We ran r²SCAN on Ag2 Se3 Si1 in Imm2, orthorhombic and found that its mass per unit volume is 5.39 g cm⁻³, its energy relative to competing phases is 63 meV/atom and its cohesive energy is 3.29 eV atom⁻¹.
We ran r²SCAN on Y2Bi12GeRuO24 in R-3 and found that its mass per unit volume is 8.19 g cm⁻³, its energy relative to competing phases is 91 meV/atom and its cohesive energy is 4.42 eV atom⁻¹.